Simulation summary

## PbBiVO5 [P-1], neutral Bi-on-V antisite, 32-atom cell, from the pure elements
r2SCAN results
E$_{form}$: 7.8 eV